Simulation summary

IrAl (space group Pm-3m), S migration by the interstitial mechanism, at the highest saddle for diffusion in three dimensions, S next to 4 Al and 2 Ir / DFT-r2SCAN (remark: the real crystal is probably full of vacancies, unlike this ideal one) / lower local-mode energy ħω_⊥ of sulfur transverse to the path (frozen host) 60 meV / higher S vibrational frequency ħω normal to the jump path in a rigid host lattice 76 meV
TiSi2 (space group Fddd), S trapped at a vacancy of Si, S next to 5 Ti and 7 Si / DFT-r2SCAN / S vibrational energy ħω (lowest of three modes, frozen host lattice) 29 meV / energy quantum of the second-highest of the three localised sulfur vibrations with the host held fixed 29 meV / energy of the highest of the three local vibrational modes of S in a frozen host lattice 36 meV
TiAl (space group P4/mmm), S trapped at a vacancy of Ti, S next to 4 Ti and 8 Al / DFT-r2SCAN (remark: run without spin, though r2SCAN would give the crystal moments) / S vibrational energy ħω (lowest of three modes, frozen host lattice) 21 meV / energy quantum of the second-highest of the three localised sulfur vibrations with the host held fixed 27 meV / energy of the highest of the three local vibrational modes of S in a frozen host lattice 27 meV
iridium (Ir) (space group Fm3̄m), S interstitial migration, rate-limiting transition state for 3D diffusion, S adjacent to 4 Ir / DFT-r2SCAN / lower local-mode energy ħω_⊥ of sulfur transverse to the path (frozen host) 78 meV / higher S vibrational frequency ħω normal to the jump path in a rigid host lattice 78 meV